Within HISS, the (11$\bar{2}$0) surface plane of rhombohedral Zr$_{2}$TaMoC$_{4}$ [R3m, No. 160] (film 8.0 angstroms in thickness) is found to have a theoretical band gap of 0.00 eV. A free-standing 2D crystal of monoclinic ScBi$_{4}$SbTe$_{9}$ [Cm, No. 8] (2-layer) was studied in MS-B86bl, where its theoretical band gap equals 0.72 eV. trigonal CsRb$_{2}$Na$_{15}$As$_{6}$ [P31m, No. 157] was studied in M11, where its theoretical band gap equals 4.50 eV. cubic V$_{3}$W [Fm$\bar{3}$m, No. 225] was studied in HSE06, where its theoretical band gap equals 0.00 eV.